Q: What does r²SCAN give for AgCu2Pd8 (C2/m)?
A: The atomic volume is 14.6 Å^3/atom.

Q: What does r²SCAN give for IrRuCaB2 (I-4m2)?
A: The atomic volume is 15.4 Å^3/atom.

Task: estimate the r²SCAN result for Ru6Nb7B8 (P6/m).
Answer: atomic volume 11.7 Å^3/atom

Task: estimate the r²SCAN result for Nb2K4Si8O23 (P-1).
Answer: atomic volume 14.5 Å^3/atom